According to HLE17, a sheet of Mo1 Pt1 S6 Sn1 [P312, No. 149] (3-layer-thick film) has an electron affinity of 7.12 eV.

At the DFT-LDA level, a sheet of Se6 Sn2 Zr1 [R-3, No. 148] (2-layer-thick film) shows an electron affinity of 6.07 eV.

At the r2SCAN meta-GGA level, the (11-20) Cl6 Cs1 Sn1 Y1 surface [P312, No. 149] (t_film = 10.8 Å) shows an electron affinity of 2.53 eV.

At the DFT (PBEsol) level, the (100) Cd2 Hg1 S1 Se2 surface [Cmc2_1, No. 36] (t_film = 12.8 Å) shows an electron affinity of 4.62 eV.

According to rVV10, a sheet of Pt2 S1 Se7 Sn2 [Cm, No. 8] (2-layer-thick film) (remark: doubtful) has an electron affinity of 4.91 eV.

At the N12-SX level, the (11-20) surface of FrPbCO3F [P-6m2] (5.4 Å film) shows an electron affinity of 1.10 eV.

According to BEEF-vdW, the (100) Mg3 Mn1 O4 surface [I4/mmm, No. 139] (t_film = 4.3 Å) (remark: not the ground state) has an electron affinity of 2.62 eV.

According to HISS, the (100) Ca1 K2 S4 Sn2 surface [C2/m, No. 12] (t_film = 6.5 Å) has an electron affinity of 2.27 eV.

At the DFT (PBEsol) level, a (100) film of Rb2NbO3F (about 10 Å thick, with K for the outermost Rb) shows an electron affinity of 3.37 eV.

According to r²SCAN+D3(BJ), a sheet of Pt1 Se4 Ti1 [C2/m, No. 12] (3-layer-thick film) has an electron affinity of 4.93 eV.

According to DFT (PBEsol), the (001) Al4 Ga1 N5 surface [Immm, No. 71] (t_film = 7.2 Å) has an electron affinity of 3.95 eV.

According to HSE12s, the (110) surface of Ag2GeS2Se [Cmc21] (18.0 Å film) has an electron affinity of 4.44 eV.

According to r2SCAN meta-GGA, the (001) surface of BaSe3 [Cmcm] (14.6 Å film) has an electron affinity of 3.79 eV.

At the mBEEF level, a sheet of BiAsSe3 [R3m] (1 layer) (remark: doubtful) shows an electron affinity of 5.09 eV.

According to HSE06+D3, a sheet of Ca2 Cd1 I6 [C2/m, No. 12] (3-layer-thick film) has an electron affinity of 3.61 eV.

At the optPBE-vdW level, the (001) surface of SnNb2O6 [C2/c] (8.3 Å film) shows an electron affinity of 4.47 eV.

According to r2SCAN meta-GGA, the (100) Cs2 F5 O1 Sb1 surface [I4mm, No. 107] (t_film = 12.6 Å) has an electron affinity of 2.43 eV.

At the DFT (PBEsol) level, a sheet of Bi2Sb4S4Te5 shows an electron affinity of 4.67 eV.

At the r2SCAN meta-GGA level, the (010) Cd1 S2 Te3 Zn4 surface [Cm, No. 8] (t_film = 4.2 Å) shows an electron affinity of 2.97 eV.

According to r2SCAN meta-GGA, a (100) film of Gd1 O4 V1 (≈7 Å thick, O → Se substitution at the outermost O sites) has an electron affinity of 4.74 eV.

According to r2SCAN meta-GGA, a (100) film of As1 Cu1 Se2 (~8 Å thick, indexed on the ordered crystal's axes, outermost As replaced by Bi) has an electron affinity of 3.99 eV.

According to r²SCAN+D3(BJ), the (100) Cs2 Se4 Tl1 V1 surface [I-42m, No. 121] (t_film = 8.4 Å) has an electron affinity of 3.61 eV.

According to HSE12s, the (010) Cd1 Cl3 F1 Rb2 surface [Immm, No. 71] (t_film = 12.9 Å) has an electron affinity of 2.28 eV.

At the optB86b-vdW level, the (100) surface of Mg2CdZnO4 [I-42m] (11.8 Å film) shows an electron affinity of 6.07 eV.